Calculated properties

[PBEsol] Y2PdZnO6 (R-3): bulk modulus = 118 GPa
[vdW-DF-cx] Bi₃AsSe₃Te₃ (R3m): theoretical smallest direct gap = 0.428 eV